Task: estimate the DFT (PBEsol) result for CrP [I4/mmm].
Answer: average DOS within approximately ±0.4 eV of the Fermi level 0.654 states/eV per atom and largest on-site spin moment 2.136 μ_B

Task: estimate the optB88-vdW result for ordered W₀.₅Mo₀.₅Te₂ [Pmn2₁].
Answer: average DOS within approximately ±0.4 eV of the Fermi level 0.320 states/eV per atom

Task: estimate the revPBE result for T′-La₄Ni₃O₈ (-1% biaxial strain in the (001) plane) (remark: doubtful).
Answer: average DOS within approximately ±0.4 eV of the Fermi level 0.271 states/eV per atom

Task: estimate the rVV10 result for C9 Si3 Sn4 [P3m1] (+0.8% biaxial strain in the (0001) plane).
Answer: average DOS within approximately ±0.4 eV of the Fermi level 0.158 states/eV per atom, strain-induced change in total energy 1.736 meV atom⁻¹ and mean in-plane normal stress in the tension-positive convention 2.532 GPa